Computed values

TiPbF6 (Fm-3m, #225) (uniaxially strained by -3% along [001]) was studied in DFT-PBEsol, where its total energy per atom referenced to zero strain equals 8.832 meV atom⁻¹ and its tension-positive uniaxial stress equals -5.054 GPa.
V3S2 (I4/mmm) was studied in rVV10, where its cell volume per atom equals 15.2 Å³/atom.